Calculated properties

1. (CH3)3CNH2 adsorbed on Ru(0001) precovered with 2.9 PF3 per nm², 1.02 nm² cell: rev-vdW-DF2 q_Bader(ads) 0.19 e, adsorption-induced work function shift Δφ -0.92 eV, wavenumber of the stiffest harmonic adsorbate mode 3331 1/cm
2. O2 on GaAs(100)-(2×2) whose top layer is As dimers, each capped by one H, molecular adsorption, coverage 0.78 nm⁻²: r2SCAN+rVV10 (remark: a bond of the surface opens) total Bader charge summed over the adsorbate atoms, net of nuclear charge -1.34 e, adsorption-induced vacuum level shift -0.05 eV, size of the Hirshfeld-partitioned spin moment on the adsorbed species 0.00 μ_B
3. pyridine adsorbed on fluorinated α-Al2O3(1-102), with 8.2 terminal F and 8.2 bridging F per nm², molecular adsorption, coverage 0.82 nm⁻²: r2SCAN+rVV10 (remark: the surface is metastable, as it has a lower form; a bond of the surface opens) total Bader charge summed over the adsorbate atoms, net of nuclear charge 0.10 e, adsorption-induced vacuum level shift -2.79 eV
4. Ni(CH2CHCH2)2 on the Al-precovered (12.8 atoms nm⁻²), Al/Ni-terminated NiAl(110) surface, surface cell area 0.94 nm²: rev-vdW-DF2 (remark: the surface itself rearranges) q_Bader(ads) -2.42 e, adsorption-induced work function shift Δφ -0.49 eV, wavenumber of the stiffest harmonic adsorbate mode 3135 1/cm
5. SiH3SiH2 adsorbed on the Co/Si-terminated (100) surface of CoSi precovered with 1.3 iPr-amd per nm², 1.56 nm² cell, iPr-amd: N,N'-diisopropylacetamidinate: rev-vdW-DF2 q_Bader(ads) -0.06 e, adsorption-induced work function shift Δφ 0.11 eV, wavenumber of the stiffest harmonic adsorbate mode 2053 1/cm
6. SiCl2SiCl3 on the mixed silicon/titanium-terminated Ti5Si3 (0001) surface: rev-vdW-DF2 (remark: the program warned about an electronic state; some starts fell apart, so it may be short-lived) q_Bader(ads) -0.94 e, work function change upon adsorption at one adsorbate per 1.44 nm² 0.29 eV, wavenumber of the stiffest harmonic adsorbate mode 553 1/cm
7. SiH3SiH2(ads) on Si-terminated t-MoSi2(112) (F precoverage = 14.5 nm⁻²), surface cell area 1.24 nm²: rev-vdW-DF2 (remark: the surface itself rearranges; the layer rearranges into a higher form than its reference, and a lower one may exist; an adsorbed state may be short-lived; the layer has a lower arrangement that the search missed; may include a further rebuilding of the surface) q_Bader(ads) 0.38 e, adsorption-induced work function shift Δφ -0.40 eV, wavenumber of the stiffest harmonic adsorbate mode 2208 1/cm
8. (CH3)3CNH2 adsorbed on Rh(111) precovered with 1.3 hfac per nm², 1.57 nm² cell, hfac: hexafluoroacetylacetonate: rev-vdW-DF2 q_Bader(ads) 0.31 e, adsorption-induced work function shift Δφ -0.68 eV, wavenumber of the stiffest harmonic adsorbate mode 3326 1/cm
9. O-covered (4.4 atoms/nm²), Al/Co-terminated CoAl(110) surface with one H adatom added, surface cell area 0.91 nm²: rev-vdW-DF2 (remark: the layer rearranges into a lower form than its reference) q_Bader(ads) -0.46 e, adsorption-induced work function shift Δφ -0.01 eV, wavenumber of the stiffest harmonic adsorbate mode 1144 1/cm
10. aniline adsorbed on AlN(10-10), with one F on each top Al and one H on each top N, molecular adsorption, coverage 1.08 nm⁻²: r2SCAN+rVV10 total Bader charge summed over the adsorbate atoms, net of nuclear charge 0.08 e, adsorption-induced vacuum level shift -0.56 eV
11. cyclo[CH2CH2CHCHCH] surface species on iridium (100): rev-vdW-DF2 q_Bader(ads) -0.10 e, work function change upon adsorption at one adsorbate per 1.19 nm² -0.89 eV, wavenumber of the stiffest harmonic adsorbate mode 2997 1/cm
12. CH2C(O)CHCO adsorbed on Pt(111): rev-vdW-DF2 q_Bader(ads) -0.25 e, work function change upon adsorption at one adsorbate per 1.29 nm² -0.25 eV, wavenumber of the stiffest harmonic adsorbate mode 3074 1/cm
13. WCl5 adsorption complex on an isolated two-dimensional WS2 single layer, molecular adsorption, coverage 0.72 nm⁻²: r2SCAN+rVV10 total Bader charge summed over the adsorbate atoms, net of nuclear charge -0.02 e, adsorption-induced vacuum level shift -0.11 eV, size of the Hirshfeld-partitioned spin moment on the adsorbed species 1.00 μ_B
14. SiCl2 adsorbed on Ni-terminated δ-Ni2Si(100) (axes b < a < c) precovered with 5.7 SiCl per nm², 1.05 nm² cell: rev-vdW-DF2 (remark: the layer rearranges into a higher form than its reference, and a lower one may exist) q_Bader(ads) 0.19 e, adsorption-induced work function shift Δφ 0.08 eV, wavenumber of the stiffest harmonic adsorbate mode 519 1/cm
15. SiH2CH3 adsorbed on Si-terminated tetragonal WSi2(112) precovered with 4.8 CH3 per nm², 1.24 nm² cell: rev-vdW-DF2 (remark: the surface itself rearranges) q_Bader(ads) -0.34 e, adsorption-induced work function shift Δφ -0.05 eV, wavenumber of the stiffest harmonic adsorbate mode 3029 1/cm
16. SiCl4 on dmap-precovered Ni/Si-terminated NiSi(111) (1.9 dmap/nm²), 1.54 nm² cell, dmap: 1-dimethylamino-2-propoxide: rev-vdW-DF2 (remark: the layer has a lower arrangement that the search missed) q_Bader(ads) -0.05 e, adsorption-induced work function shift Δφ 0.21 eV, wavenumber of the stiffest harmonic adsorbate mode 599 1/cm
17. aniline adsorbed on α-cristobalite SiO2(101) with 4.9 Si-H per nm², molecular adsorption, coverage 0.61 nm⁻²: r2SCAN+rVV10 total Bader charge summed over the adsorbate atoms, net of nuclear charge 0.02 e, adsorption-induced vacuum level shift 0.18 eV
18. Si2H6 on Mo(110) at an initial Cp coverage of 2.3 nm⁻², surface cell area 1.75 nm²: rev-vdW-DF2 (remark: an adsorbed state may be short-lived; it may split as it lands) q_Bader(ads) -0.03 e, adsorption-induced work function shift Δφ -0.02 eV, wavenumber of the stiffest harmonic adsorbate mode 2164 1/cm
19. OH/TiO2-terminated tetragonal SrTiO3(001) (clean), molecular adsorption, coverage 0.83 nm⁻²: r2SCAN+rVV10 (remark: a self-trapped state could be lower; the gap nearly closes, so it's sensitive to the cell and method; the real surface's reconstruction is left out) total Bader charge summed over the adsorbate atoms, net of nuclear charge -0.54 e, adsorption-induced vacuum level shift 0.22 eV, size of the Hirshfeld-partitioned spin moment on the adsorbed species 0.00 μ_B
20. N2H4 on clean Ta(110), molecular adsorption, coverage 0.81 nm⁻²: r2SCAN+rVV10 total Bader charge summed over the adsorbate atoms, net of nuclear charge -0.02 e, ΔWF on adsorption -1.12 eV
21. BF3 on clean Ti(0001), molecular adsorption, coverage 0.84 nm⁻²: r2SCAN+rVV10 (remark: the slab's magnetism is unchecked; the slab's magnetism is probably much exaggerated; at best metastable, as a reacted form is lower in r2SCAN+rVV10; some Bader basins are ill defined) total Bader charge summed over the adsorbate atoms, net of nuclear charge -1.24 e
22. additional adsorbed I atom on IrSi(011) (setting b < a < c) with Si termination and a precoverage of 8.9 I per nm², surface cell area 1.57 nm²: rev-vdW-DF2 (remark: the layer rearranges into a higher form than its reference, and a lower one may exist) q_Bader(ads) 0.05 e, adsorption-induced work function shift Δφ -0.06 eV, wavenumber of the stiffest harmonic adsorbate mode 150 1/cm
23. SiH3SiH2SiH2 adsorbed on Si-terminated NbSi2(10-12) precovered with 13.7 Si per nm², 1.53 nm² cell: rev-vdW-DF2 (remark: the layer has a lower arrangement that the search missed) q_Bader(ads) 0.06 e, adsorption-induced work function shift Δφ -0.18 eV, wavenumber of the stiffest harmonic adsorbate mode 2152 1/cm
24. AlH3(N(CH3)3) adsorbed on Al-terminated Al3Ti(110) precovered with 17.1 Al per nm², surface cell area 1.4 nm²: rev-vdW-DF2 q_Bader(ads) -0.90 e, adsorption-induced work function shift Δφ -1.24 eV, wavenumber of the stiffest harmonic adsorbate mode 3048 1/cm